Computed values

LDA+SOC predicts that ordered Zr0.75Ti0.25As in P3m1, no. 156 has a calculated VBM–CBM gap of 0.0 eV. DFT-r2SCAN predicts that Nb2Mg3S8 in C2/m, no. 12 has a direction-averaged hole mass m_h (harmonic mean) of 1.092 m_0. LAK predicts that Ag2O3 in Fdd2, no. 43 (+1% biaxial strain in the (100) plane) has a calculated VBM–CBM gap of 0.8 eV. DFT (LDA) gives PbAu3Ag in C2/c, no. 15 an average volume per atom of 19 Å^3/atom.